Formula, Symmetry, Theory, Result
tetragonal HfMnNi₆, #123, DFT-r2SCAN, shortest Mn–Ni distance 2.51 Å; shortest Ni–Ni distance 2.51 Å; shortest Hf–Ni distance 2.57 Å
tetragonal La₄OPd₂, #139, DFT-r2SCAN, number of 2p electrons per oxygen atom in filled states 4.7; centroid of the occupied O 2p PDOS (EF = 0) -5.14 eV